Computed values

Pb2BeMgAs4 [I-4, no. 82] | PET-OMAD-S (machine-learned potential) | elastic constant C44: 27.14 GPa | Poisson's ratio (Hill average): 0.322 | longitudinal speed of sound in a polycrystal: 3.539 km/s | transverse speed of sound in a polycrystal: 1.813 km/s | elastic Debye temperature: 204.8 K
Zn2Ga2Sn2Bi5Sb [C2] | DFT-PBEsol | density of states within about 0.4 eV of the Fermi level: 0.177 states/eV per atom | shear modulus (Hill average): 17.80 GPa | Young's modulus (Hill average): 46.71 GPa | highest zone-centre vibration of the computed cell: 193.4 cm⁻¹ | energy of mixing from ZnGaSnSb3 and ZnGaSnBi3 in the Imm2 structure: -2.045 meV/atom | Poisson's ratio (Hill average): 0.312
AlGa3N3As [R3m, no. 160] | DFT-PBEsol | lowest optical phonon at the zone centre (negative if imaginary): 130.5 cm⁻¹
Cd4SnS5 [Imm2] | BEEF-vdW | formation energy: -0.6 eV per atom
SnZnAg2Se3S [Cm, no. 8] | rev-vdW-DF2 (remark: doubtful: it includes the strain energy of another functional's geometry) | formation energy: -0.3 eV per atom
La2BaSe4 [Fd-3m, no. 227] | mTASK | hole mass (harmonic mean over directions): 1.017 m_e
Sr3SSe2 [P-3m1], at 1 GPa | r2SCAN+D3(BJ) | volume: 29 Å³ per atom
AlGaHgS3Se [P1, no. 1], -3% isotropic strain within the (010) plane | HISS | calculated smallest direct gap: 2.945 eV
NbTaN [P4/nmm, no. 129] | DFT (r2SCAN) | density of states within about 0.2 eV of the Fermi level: 0.533 states/eV per atom
Pd4HfLu3 [Cm, no. 8] | DFT-PBEsol | formation energy: -0.8 eV per atom
Ge3Si7 [Imm2, no. 44] | DFT-PBEsol | lowest optical phonon at the zone centre (negative if imaginary): 76.37 cm⁻¹
Mg4IrCuSn2 [P-6m2] | MS-PBEl | density of states within about 0.2 eV of the Fermi level: 0.278 states/eV per atom